Q: What does r²SCAN, for the best-conducting or the mean polarisation give for orthorhombic SrMgPd [Pnma]?
A: The lowest plasmon energy for the electric field along the most conductive direction or averaged over directions is 6.98 eV.

Q: What does r²SCAN, for the best-conducting or the mean polarisation give for Fe3Si [Fm-3m] (remark: above a zero of ε1 at 1.23 eV that is too damped to count)?
A: The lowest plasmon energy for the electric field along the most conductive direction or averaged over directions is 21.32 eV.

Q: What does r²SCAN, for the best-conducting or the mean polarisation give for Heusler ScCu2Al (remark: above a zero of ε1 at 0.94 eV that is too damped to count)?
A: The lowest plasmon energy for the electric field along the most conductive direction or averaged over directions is 14.61 eV.

Task: estimate the r²SCAN, for the best-conducting or the mean polarisation result for ScZrRhSi2 [C2/m] (remark: above a zero of ε1 at 1.09 eV that is too damped to count).
Answer: lowest plasmon energy for the electric field along the most conductive direction or averaged over directions 17.80 eV